DFT results

## adsorbed SiI3N(CH3)2 splitting into adsorbed N(CH3)2 and SiI3 on tetragonal MoSi2(110) with Mo/Si termination
rev-vdW-DF2 results
N-Si bond length in the transition state (breaking bond): 3.88 Å
abs(ν_imag) at the TS, rigid slab: 201 1/cm
net adsorbate charge at the transition state from Bader analysis: -0.82 e
ΔZPE‡ (forward): -0.06 eV